Computed values

PBEsol ΔSCF on r2SCAN+rVV10 geometries run on hydroxylated monoclinic HfO2(-111) surface (2.3 terminal OH/nm², 2.3 bridging OH/nm²), surface Hf atom (bonded to 5 O, and to O of the adsorbate; 1.5 Å below the adsorbate-free surface's top heavy atom) beside intact adsorbed HCHO, areal coverage of 0.76 per square nanometer (remark: its lab check passed, but had no case like this; a bond of the surface opens; less sure for a transition metal in a compound) finished: Hf 4f7/2 CLS relative to the substrate component = -0.11 eV
PBEsol ΔSCF on r2SCAN+rVV10 geometries run on α-cristobalite-type SiO2(101) with a surface OCH3 concentration of 4.9 × 10¹⁸ m⁻², Hf atom (bonded to 4 Cl, and to 2 O of the surface) of intact adsorbed HfCl4, areal coverage of 0.61 per square nanometer (remark: not checked against measurements; less sure for a transition metal in a compound) finished: hafnium 4f7/2 core-electron binding energy shift (ΔCEBE) from Hf bonded to 4 Cl in gaseous HfCl4 = -2.30 eV